Simulation summary

| crystal | symmetry | system | functional | remark | result |
|---|---|---|---|---|---|
| amorphous In-Ga-Zn oxide (In:Ga:Zn = 2:1:2) | - | O atom (neighbours Ga at 1.95 Å (which has 5 O), Zn at 1.99 Å (3 O), Zn at 2.10 Å (6 O), Zn at 2.25 Å (5 O); 3.06 Å from the defect) at an O vacancy holding one H (charge 0; as H on metal; the missing O was bonded to 2 In and 2 Zn; nearest metals Zn at 1.9 Å, In at 2.1 Å, In at 2.3 Å, Zn at 2.4 Å and Ga at 2.7 Å) | LAK on r2SCAN geometries | not checked against measurements; a learned potential made the glass; it may ionize in a larger cell; this form is never the stable one in HSE06 | isotropic ¹⁷O hyperfine coupling -82.0 MHz; principal ¹⁷O hyperfine value (smallest in size) -67.0 MHz; principal ¹⁷O hyperfine value (middle in size) -67.0 MHz; principal ¹⁷O hyperfine value (largest in size) -113 MHz |
| amorphous HfO2 with 6.7 OH per nm² | - | reaction [C6H6N]* + MoO2Cl2 → Cl* + [C6H6N]MoO2Cl at a full inhibitor layer of aniline (bound by aniline + OH* → C6H6N* + H2O; 4.2 per nm²), less one molecule per cell,, 1.19 nm² cell, gas at 10 Pa | transition-state theory on r2SCAN+rVV10 | not checked against measurements; from a constrained structure, not a true saddle; one patch of a glass that a learned potential made; the constraint may raise the top; with estimated vibrations | log10 of the prefactor of the reaction from the adsorbed state in s⁻¹ (400 °C) 13.2; log10 of the rate constant of the reaction from the adsorbed state in s⁻¹ (400 °C) 3.5 |
| gaseous Ni(acac)⁺ | - | triplet, cation of: (acetylacetonato)nickel | ωB97X-D3(BJ) | - | Ni-O distance (center to ligand) 1.817 Å; O-Ni-O angle 106 degrees |
| pristine Mo(110) | - | MoO2Cl2 adsorbed on a full inhibitor layer of ethanol (bound by EtOH → C2H5O* + ½ H2; 5.9 per nm²), in-plane cell area 1.54 nm², pressure of the gas 10 Pa | transition-state theory on rev-vdW-DF2//r2SCAN+rVV10 | not checked against measurements; it binds more strongly between the inhibitors; the adsorbed precursor is ionized, so this holds only at about one per cell; with estimated vibrations | log10 of the equilibrium fractional coverage by the intact molecule, ignoring reactions (400 °C) -5.6 |
| gas-phase reaction SiH3(OEt) → SiH2(OEt) + H | - | - | a collision-limit estimate on ωB97M(2)//PBE0-D3(BJ) | not checked against measurements | log10 of an upper bound on the high-pressure rate constant in s⁻¹ (200 °C) -25.8; log10 of an upper bound on the high-pressure rate constant in s⁻¹ (300 °C) -18.3; log10 of an upper bound on the high-pressure rate constant in s⁻¹ (400 °C) -13.0 |
| pre-reaction complex for the gas-phase abstraction reaction AlCl₃ + SiCl₃ → AlCl₂ + SiCl₄ | - | S = 1/2 | PBE0-D3(BJ)//ωB97X-D3(BJ) | not checked against measurements | enthalpy at 298 K relative to the separated reactants -42.8 kJ/mol |
| vapor-phase conversion of MoO₂F₂ and AlH(CH₃)₂ into MoH(O)₂F and Al(CH₃)₂F by exchange of ligands | - | - | PW6B95-D3(BJ)//ωB97X-D3(BJ) | not checked against measurements | transition-state enthalpy at 298 K (relative to the separated reactants, singlet path, step 2 of 2) -118.0 kJ/mol |
| unimolecular decomposition of MoH₂(g) to MoH(g) and H(g) | - | - | CCSD(T)//ωB97X-D3(BJ) | not checked against measurements | bond dissociation energy at 0 K 2.38 eV |
| amorphous InGaZnO_x (In/Ga/Zn molar ratio 5/1/3) | - | In atom (bonded to 5 O; 2.96 Å from the defect) at an O vacancy (charge 0; the missing O was bonded to 1 Ga and 2 Zn; nearest metals Ga at 1.6 Å, Zn at 1.7 Å, Zn at 1.8 Å, In at 3.0 Å and Ga at 3.4 Å) | LAK on r2SCAN geometries | such values missed their lab check, which had only other elements; a learned potential made the glass | quadrupole coupling C_Q of ¹¹⁵In 299 MHz |
| wurtzite ZnO | P63mc | vacancy of O next to a vacancy of Zn, charge +2, spin 1, about Cs symmetry, nucleus: O with 4 Zn at 1.95 to 1.98 Å, 3.04 Å from the atom with the most spin, mean of 2 alike, the lower in isotropic coupling's size of 2 such | DFT-HSE06 | - | net p spin on the atom (in its PAW sphere) 0.029 electrons |
| Si₃N₄/GaN(1-100) stack | - | N atom (bonded to 1 H at 1.02 Å and 3 Ga at 1.90 to 1.94 Å; 1.0 Å into the GaN from the interface) in a stack | HSE06 ΔSCF | atoms' shifts narrowly missed their lab check; one small model of the interface | core-level N 1s binding-energy shift (relative to the mean line inside the GaN) 0.54 eV |
| gas-phase reaction Mo(OtBu)4 → Mo(OH)(OtBu)3 + Me2C=CH2 | - | - | transition-state theory on r2SCAN-D4//ωB97M-V | not checked against measurements; the functionals disagree widely; a ground state's spin is unsure; the program warned about an electronic state; the products need a change of spin | log10 of the high-pressure rate constant in s⁻¹ (200 °C) -5.2; log10 of the high-pressure rate constant in s⁻¹ (300 °C) -1.8; log10 of the high-pressure rate constant in s⁻¹ (400 °C) 0.5 |